HSE06 predicts that Fe7Al2 (space group P-3m1) (at 9 GPa) has a computed E_g of 0.00 eV.